First-principles data

Task: estimate the r2SCAN meta-GGA result for W substituting for Nb in Heusler NbCo2Al (space group Fm-3m) (1 in 8).
Answer: lattice constant a 5.927 Å, mean dopant–neighbour distance over the 8 closest atoms 2.530 Å and ΔV_atom/V_atom -0.402 %

Q: What does DFT-LDA give for the (10-11) surface of SrAl2Ge2O8 (space group P-3) (11.9 Å film)?
A: The electron affinity (EA) is 4.14 eV.